When mercury incorporated on the silicon sublattice in 4H-carborundum (4H polytype, charge 0, spin 1, on the hexagonal site of Si, about Cs symmetry) is calculated with DD-PBE0 on HSE06 geometries (remark: such values missed their lab check; not corrected for spin contamination), the axial ZFS DSS from the spin-spin interaction alone is 1745 MHz and the magnitude of the zero-field splitting parameter E (spin-spin contribution only) is 0.00 MHz.
We ran DFT (r2SCAN) on an O atom (neighbours Zn at 1.91 Å (which has 4 O), Ga at 1.95 Å (5 O), Zn at 2.01 Å (4 O), Zn at 2.02 Å (5 O)) in a-Ga-Zn-O (cation ratio Ga:Zn = 1:2) (defect-free, quenched sample 4) (remark: not checked against measurements; a learned potential made the glass) and found that its initial-state O 1s binding energy relative to the average for oxygen in the defect-free film is -0.46 eV.
We ran harmonic transition-state theory on RPBE//rev-vdW-DF2 on the elementary step Rh(CH₂CHCH₂)(CO)₂* → Rh(CH₂CHCH)(CO)₂* + H* on O-covered Rh(111) with 7.9 preadsorbed O atoms per nm² (1.01 nm² cell) (remark: the layer rearranges into a higher form than its reference, and a lower one may exist; the barrier may be too high, as the path starts above the reactants' lowest state; the search may have missed a lower arrangement of the layer; may be too fast, as any rise to the separated fragments isn't counted) and found that its log10 of the rate constant of the forward reaction in s⁻¹ at 200 °C is -4.4, its log10 of the rate constant of the forward reaction in s⁻¹ at 300 °C is -1.3 and its log10 of the rate constant of the forward reaction in s⁻¹ at 400 °C is 0.9.
We ran r²SCAN+rVV10 on a Pd monomer on Ti(0001) (unreacted with the surface) (remark: this method missed its lab check; the slab's magnetism may be an artefact) and found that its adatom adsorption energy vs. free atom, sign chosen so that positive means bound is 4.99 eV.